DFT results

## low-cristobalite SiO₂(101) carrying 4.9 single (Q³) SiOH groups per 100 Å², reaction O-SiF3* + H2O → O-SiF2(OH)* + HF (co-reactant's ligand exchange; following O-H* + SiF4 → O-SiF3* + HF; the grafted Si is bonded to one O of the surface), slab area 1.63 nm² per cell
HSE06-D3(BJ)//r2SCAN+rVV10 results
E_LUMO of the reacted slab vs. vacuum (any gas-phase product removed): -1.53 eV

## Si(110), with one H on each top Si atom, etch step (*Si)(*SiH)2Si• + CH2F2(g) → (*Si)(*SiH)2SiF + CH2F(g) (the dangling bond taking F from CH2F2), 1.25 nm² cell
r2SCAN+rVV10 results
remark: its k-points omit Γ, so the gap may be too wide
E_LUMO − E_vac of the slab (after the step, any gaseous product desorbed): -3.37 eV